Computed values

## Fe3Mn3Li4Sb2O16 [P1]
r2SCAN+U results
electron effective mass: 5.10 m0